r2SCAN meta-GGA run on Li-Ni-Cu-Sn compound LiNi3Cu3Sn (Amm2) finished: volume = 12.3 Å³/atom
LAK run on NbVO5 (Cm) finished: mean electron mass = 1.50 m_e
DFT-LDA run on Ga3P2As (P3m1) finished: volume = 20.4 Å³/atom
DFT (PBEsol) run on NbC (niobium carbide) (P-6m2), on the lattice of NbN finished: elastic constant C13 = 188.1 GPa, elastic constant C33 = 841.6 GPa, elastic constant C44 = 66.57 GPa
DFT (PBEsol) run on MgTiO3 (magnesium titanate) (C2/m) finished: lowest optical phonon at the zone centre (negative if imaginary) = 129.0 cm⁻¹
DFT (PBEsol) run on MgBiSbSe4 (C2/m), +2% uniaxial strain along [100], other dimensions held (remark: doubtful: the differences between the cells may be largely numerical noise or rounding) finished: hole mass (harmonic mean over directions) = 0.750 m_e
PET-OMat-S (machine-learned potential) run on Si2GeSn (P-4m2), -2.4% biaxial strain in the (001) plane finished: volume = 24.2 Å³/atom
DFT-LDA run on Ta-W-Rh-Cu compound TaWRh3Cu (R3m) finished: volume = 14.1 Å³/atom
DFT (PBEsol) run on CoPtNi (P3m1) finished: net moment = 0.91 μB/atom
HSE06 hybrid DFT run on titanium tantalum oxide (TiTaO4) (P-4m2) finished: largest spin moment on one atom = 0.700 μB
DFT (PBE) run on strontium lead titanium oxide (Sr2PbTiO6) (P4mm) finished: calculated smallest direct gap = 1.230 eV
PBE+D3(BJ) run on Hf2Pt2SSe7 (P3m1) finished: density of states within about 0.4 eV of the Fermi level = 0.153 states/eV per atom
DFT (PBEsol) run on Li2MoO4 (lithium molybdate) (Fd-3m) (remark: without LO-TO splitting) finished: top optical phonon = 891 cm-1
DFT-LDA run on C15 ZrMn2 (Fd-3m), no spin finished: density of states within about 0.2 eV of the Fermi level = 1.816 states/eV per atom, energy relative to the ferromagnetic start = 0.00 meV per Mn atom
DFT (PBEsol) run on MgZn5Te6 (R3) finished: density = 5.384 g/cm³, mean distance to the nearest neighbour = 2.636 Å, lattice constant a = 7.485 Å, lattice constant c = 21.30 Å, mean distance from the Te site to its 4 nearest neighbours = 2.653 Å
HSE06@PBE run on SnGeO2 (P4/nmm), +3% biaxial strain in the (001) plane finished: calculated band gap = 1.66 eV
GFN1-xTB (tight binding) run on SnGe2Si2 (R3m) finished: bulk modulus = 68 GPa
r2SCAN meta-GGA run on KBiNb2O6 (Fm-3m) finished: volume = 13.1 Å³/atom
r2SCAN meta-GGA run on In-Pd-Au compound InPd6Au (P4/mmm) finished: density of states within about 0.2 eV of the Fermi level = 0.872 states/eV per atom
SCAN run on RuSi (P63/mmc), started as NiAs type finished: density of states within about 0.2 eV of the Fermi level = 0.456 states/eV per atom, energy relative to the P213 structure = 271.4 meV/atom
PET-MAD-S 1.6 (machine-learned potential) run on Ag-In-Sn-Bi compound Ag9InSnBi (P3m1) finished: lowest optical phonon at the zone centre (negative if imaginary) = 46.24 cm⁻¹
SevenNet-l3i5 (machine-learned potential) run on Ta3SbO10 (Pmm2) finished: volume = 14.2 Å³/atom
PET-OMat-S (machine-learned potential) run on Ta3AlC2 MAX phase finished: energy of formation = -0.60 eV/atom
r2SCAN meta-GGA run on NaLaZr2O6 (P4/mmm) (remark: doubtful) finished: hole mass (harmonic mean over directions) = 1.448 m_e